First-principles data

## La3SnO6(0001) surface in R-3
r²SCAN+rVV10 results
electron affinity at the semilocal level: 1.47 eV
depth of the valence band maximum below the vacuum level in semilocal DFT: 3.93 eV

## Ho4Zr3O12(01-2) surface in P-1
r2SCAN meta-GGA results
remark: 4f levels left out
electron affinity at the semilocal level: 1.98 eV
depth of the valence band maximum below the vacuum level in semilocal DFT: 6.71 eV

## Nd6OsO12 in R-3, (0001) surface
r2SCAN meta-GGA results
remark: 4f levels left out
electron affinity at the semilocal level: 4.35 eV
depth of the valence band maximum below the vacuum level in semilocal DFT: 4.62 eV

## Cu2Al2TeS3(001) surface in C2
r²SCAN+rVV10 results
electron affinity at the semilocal level: 3.86 eV
depth of the valence band maximum below the vacuum level in semilocal DFT: 5.45 eV

## SbSiTe3 in R-3, (0001) surface
r²SCAN+rVV10 results
electron affinity at the semilocal level: 3.73 eV
depth of the valence band maximum below the vacuum level in semilocal DFT: 4.27 eV

## alumotantite (aluminum orthotantalate), (010) facet
r²SCAN+rVV10 results
remark: about 1.0 eV more on a face of like energy
electron affinity at the semilocal level: 3.27 eV
depth of the valence band maximum below the vacuum level in semilocal DFT: 7.18 eV

## SrZnPF(102) surface in P4/nmm
r²SCAN+rVV10 results
electron affinity at the semilocal level: 2.68 eV
depth of the valence band maximum below the vacuum level in semilocal DFT: 3.85 eV

## RbGdW2O8(110) surface in C2/c
r²SCAN+U+rVV10 results
electron affinity at the semilocal level: 3.52 eV
depth of the valence band maximum below the vacuum level in semilocal DFT: 7.66 eV